Calculated properties

strained cells' levels (r2SCAN, without spin-orbit coupling) predicts that MgZnO2 (P3m1) has a deformation potential Ξ of the conduction band of 3.3 eV. strained cells' levels (r2SCAN, without spin-orbit coupling) gives Mo2SbAs3O12 (Pm) a deformation potential Ξ of the conduction band of 2.4 eV. strained cells' levels (r2SCAN, without spin-orbit coupling) gives ZnBe2Te3 (Cc) a deformation potential Ξ of the conduction band of 2.0 eV. strained cells' levels (r2SCAN, without spin-orbit coupling) predicts that Cd2SbBr (I-42d) has a deformation potential Ξ of the conduction band of 2.9 eV. strained cells' levels (r2SCAN, without spin-orbit coupling) gives Cd4ZnSe5 (R3m) a deformation potential Ξ of the conduction band of 4.3 eV. strained cells' levels (r2SCAN, without spin-orbit coupling) gives ZnBeO2 (I-42d) (temperature: 300, bands: hse06, carriers: electrons, doping: 19) a deformation potential Ξ of the conduction band of 4.6 eV. strained cells' levels (r2SCAN, without spin-orbit coupling) gives Cu2CdSiSe2S2 (C2) a deformation potential Ξ of the conduction band of 6.0 eV. strained cells' levels (r2SCAN, without spin-orbit coupling) gives BiZn2VO6 (P-1) a deformation potential Ξ of the conduction band of 0.8 eV. strained cells' levels (r2SCAN, without spin-orbit coupling) gives CaCu2O4 (I41/a) a deformation potential Ξ of the conduction band of 1.5 eV. strained cells' levels (r2SCAN, without spin-orbit coupling) gives Sr2ZnS3 (Pnma) a deformation potential Ξ of the conduction band of 2.8 eV. strained cells' levels (r2SCAN, without spin-orbit coupling) predicts that Ba4In2Te2Se5 (P4/mbm) has a deformation potential Ξ of the conduction band of 1.2 eV. strained cells' levels (r2SCAN, without spin-orbit coupling) predicts that ordered Hg0.2Cd0.8Te (R3m) has a deformation potential Ξ of the conduction band of 5.2 eV. strained cells' levels (r2SCAN, without spin-orbit coupling) gives Na2AuP (Cmcm) a deformation potential Ξ of the conduction band of 1.8 eV. strained cells' levels (r2SCAN, without spin-orbit coupling) gives CsAgCl4 (C2/c) a deformation potential Ξ of the conduction band of 0.6 eV. strained cells' levels (r2SCAN, without spin-orbit coupling) predicts that ordered CuGa0.5Al0.5Se2 (I-4) has a deformation potential Ξ of the conduction band of 6.5 eV. strained cells' levels (r2SCAN, without spin-orbit coupling) gives ordered Hg0.2Cd0.8Se (R3m) a deformation potential Ξ of the conduction band of 4.3 eV.